First-principles data

Mg₂Nb₂O₇ (C2/m) | MS1 | volume per atom 13.6 Å^3/atom
Ga₄BAs₅ (R3m), under uniaxial strain of -0.5% in the [11-20] direction | r2SCAN | volume per atom 20.9 Å^3/atom
CsNa₂YCl₆ (R3) | PBEsol | volume per atom 29.1 Å^3/atom
Cd₂Hg₂SeSTe₂ (Pm) | PBEsol | volume per atom 30.4 Å^3/atom
Mg2IrCu3 (R-3m) | LAK | volume per atom 15.0 Å^3/atom
VRe2 (I4/mmm) | HISS | volume per atom 13.8 Å^3/atom
cubic CdO2 (Pa-3) | PBEsol | volume per atom 12.5 Å^3/atom
HfPd₃Zn₂ (P4/mmm) | r2SCAN | volume per atom 15.5 Å^3/atom